- YAlN2(010) [Pna2_1, #33], 14.0 Å thick film: PET-OMat-S (machine-learned potential) surface formation energy 1.37 J m-2
- Cs2PtF6(11-20) [P-3m1, #164], 9.3 Å thick film: DFT (r2SCAN) surface formation energy 0.36 J m-2
- TaPd(110) [P4/mmm, #123], 3.9 Å thick film: HISS (remark: doubtful: it includes the strain energy of another functional's geometry) surface formation energy 2.43 J m-2
- K2LiInAs2 [Cmce], (010) surface, 7.8 Å film: hybrid DFT (HSE06) surface formation energy 0.13 J m-2
- Rb2HgGeSe4(100) [I-4, #82], 15.5 Å thick film: DFT (r2SCAN) surface formation energy 0.18 J m-2
- LaScZn2(110) [P4/mmm, #123], 7.3 Å thick film: r2SCAN+SOC surface formation energy 1.03 J m-2
- IrPt3(111) [Pm-3m, #221], 13.5 Å thick film: r2SCAN+D3(BJ) surface formation energy 2.41 J m-2
- KPbP(11-20) [P6_3mc, #186], 4.1 Å thick film: HISS (remark: doubtful: it includes the strain energy of another functional's geometry) surface formation energy 0.36 J m-2
- Zr2O [P42/mnm], (001) surface, 8.1 Å film: HSE12s (remark: doubtful: it includes the strain energy of another functional's geometry) surface formation energy 1.90 J m-2
- Mn3Ga4 [R-3m], (0001) surface, 19.5 Å film: DFT (r2SCAN) (remark: doubtful: it includes the strain energy of another functional's geometry) surface formation energy 1.41 J m-2
- Fe8Al2Si [C2/m], (001) surface, 10.6 Å film: DFT-PBEsol surface formation energy 2.77 J m-2
- Y3Al(111) [Pm-3m, #221], 5.4 Å thick film: hybrid DFT (HSE06) (remark: doubtful: it includes the strain energy of another functional's geometry) surface formation energy 1.01 J m-2